First-principles data

According to RPBE, a regular Si-O bond near the interface of SiO2 on relaxed Si0.25Ge0.75(001) (0.4 Å into the Si0.25Ge0.75 from interface 1, total charge 0, reaction: Si-O + H2 → Si-H + H-O) (remark: one path at one site in one model; the products have a lower arrangement; not checked against measurements) has a FS energy referenced to the separated reactants, neutral site and gas-phase H₂ of 1.72 eV.
At the RPBE level, a regular Al-O bond near the interface of amorphous Al2O3 on SnO(001) (0.4 Å into the amorphous Al2O3 from interface 1, total charge 0, reaction: Al-O + H2 → Al-H + H-O) (remark: one path at one site in one model; an end point may not be fully relaxed; may include a change elsewhere in the stack; the products have a lower arrangement; not checked against measurements) shows a FS energy referenced to the separated reactants, neutral site and gas-phase H₂ of 1.82 eV.